Simulation summary

According to r2SCAN, Mg4ZrN4 (space group P-1) has a formation energy of -1.11 eV atom⁻¹.
At the r2SCAN level, orthorhombic Zr<sub>2</sub>HfN (space group Cmc2<sub>1</sub>, no. 36) shows a formation energy of -1.03 eV atom⁻¹.
According to r2SCAN, trigonal TaRu<sub>3</sub>Ca<sub>2</sub>Ba<sub>6</sub>O<sub>18</sub> (space group P3m1, no. 156) has a formation energy of -2.61 eV atom⁻¹.
Measurements on SnBi2Te4 (R-3m) find a formation enthalpy of -170.5 kJ/mol (298 K, EMF). According to HSE06+D3, rhombohedral SnBi<sub>2</sub>Te<sub>4</sub> (space group R-3m, no. 166) has a formation energy of -0.28 eV atom⁻¹.
According to r2SCAN, tetragonal Sc<sub>8</sub>Mg<sub>48</sub>Li<sub>7</sub>NaO<sub>64</sub> (space group I4/mmm, no. 139) has a formation energy of -3.03 eV atom⁻¹.
At the r2SCAN level, monoclinic Ag<sub>3</sub>CsSe<sub>2</sub> (space group C2/m, no. 12) shows a formation energy of -0.54 eV atom⁻¹.
At the r2SCAN level, hexagonal AlRu<sub>3</sub>Gd<sub>2</sub> (space group P6<sub>3</sub>/mmc, no. 194) shows a formation energy of -0.43 eV atom⁻¹.
According to r2SCAN, orthorhombic Nb<sub>2</sub>B<sub>3</sub> (space group Cmcm, no. 63) has a formation energy of -0.82 eV atom⁻¹.